Computed values

With HSE06, we obtain for LaZnSi in #194 (remark: without LO-TO splitting) a highest optical phonon frequency at Γ of 327 cm-1.
With MACE-MPA-0 (machine-learned potential), we obtain for AuBiOTe in #67 (external pressure of 1.5 GPa) (remark: without LO-TO splitting) a highest optical phonon frequency at Γ of 382 cm-1.
Calculations on ZnPbF6 in R-3 with PBEsol yield a low-frequency dielectric constant of 7.6.
Calculations on Zn3S2Se in #156 (+3% isotropic strain within the (0001) plane) with PBEsol yield a strain energy E_s of 15.45 meV per atom and a direction-averaged in-plane stress σ_ip (positive for tension) of 4.045 GPa.
With r²SCAN, we obtain for In4AsPSb2 in #8 a lowest zone-centre optic mode frequency (negative when imaginary) of 36.41 cm-1.
With HSE06, we obtain for PbZn3S3Te in #156 (at the lattice parameters of HgZn3S3Te) a calculated band gap E_g of 1.41 eV.
With PET-OMAD-S (machine-learned potential), we obtain for ZnTlAlSe3Te in #1 a G_H of 18.49 GPa, a Young's modulus (Voigt–Reuss–Hill average) of 46.86 GPa, a polycrystalline Poisson's ratio ν (Hill average) of 0.267, a longitudinal sound velocity v_l (polycrystalline) of 3.157 km/s, a transverse acoustic velocity v_T in polycrystalline form of 1.780 km/s and a Debye temperature from elastic constants of 196.8 K.
Calculations on Co3IrGeSi3 in #146 with r²SCAN+rVV10 yield an atomic volume of 11.6 Å^3/atom.
With PET-OMAD-S (machine-learned potential), we obtain for TaAu in #129 an atomic volume of 17.2 Å^3/atom.
With PET-OMat-S (machine-learned potential), we obtain for delta-AuSn in #194 ((0001) biaxial strain, ε_∥ = +2.4%, ε_⊥ = 0) a strain energy E_s of 11.69 meV per atom and a direction-averaged in-plane stress σ_ip (positive for tension) of 3.135 GPa.
With r²SCAN, we obtain for V2PdAuS4 in #164 (remark: doubtful) a 300 K lattice-scattering resistivity in the basal plane of 82.98 μΩ·cm, a c-axis resistivity due to electron-phonon scattering at 300 K of 245.0 μΩ·cm, an e-ph coupling constant of 0.343 and a 300 K electron mean free path of 3.652 nm.
With r²SCAN+SOC, we obtain for MoSi2-type Au2Al (+3% isotropic strain within the (110) plane) an atomic volume of 16.6 Å^3/atom.
Calculations on TaRh in #123 with SCAN yield a mean density of states in a window of roughly ±0.4 eV centred on E_F of 0.733 states/eV per atom.
With PBEsol, we obtain for CsTlO2 in #166 an atomic volume of 17.9 Å^3/atom.
Calculations on Ti2VAg in #131 with r²SCAN yield an atomic volume of 15.8 Å^3/atom.
With r²SCAN, we obtain for K2YBiS4 in P2/m (+0.75% uniaxial strain along [100]) an atomic volume of 26.7 Å^3/atom.
With PBEsol, we obtain for RbNa2Sc3Se6 in #8 a heat of formation of -1.56 eV atom⁻¹.
Calculations on AgIn2AsS2 in I-4m2 (at 2 GPa) with HSE06 yield a calculated E_g^dir of 0.869 eV.
With PBEsol, we obtain for VCo3Al2 in #123 (under uniaxial strain of +1.2% in the [001] direction) an average Poisson strain of -0.465 %.
With PBEsol, we obtain for ZrRuS in #216 a heat of formation of -0.68 eV atom⁻¹.
With HSE06, we obtain for Mg5HgO6 in #123 a mean density of states in a window of roughly ±0.4 eV centred on E_F of 0.014 states/eV per atom.
Calculations on Ag2HfSe3 in Imm2 with r²SCAN (remark: doubtful) yield a m_e* of 0.68 m₀.
With PET-OMat-S (machine-learned potential), we obtain for Ca2AgGa in #123 a bulk elastic modulus of 39 GPa.
With LC-ωPBE, we obtain for CaSnTi2O6 in #38 a calculated band gap E_g of 7.94 eV.